PBEsol on rescaled r²SCAN geometries predicts that the bound N–vacancy pair, with the vacancy on the Ru site, in ruthenium oxide RuO₂ in P4₂/mnm (1 O adjacent to N, one O atom relocated from its regular position to one of the Ru sites) (remark: not checked against measurements; run without spin, though r2SCAN would give the crystal moments) has a binding energy of interstitial nitrogen to the vacancy excluding ZPE (positive for attraction) of 2.72 eV and an energy released when the vacancy captures an interstitial N atom (positive if exothermic, with r²SCAN zero-point correction) of 2.69 eV.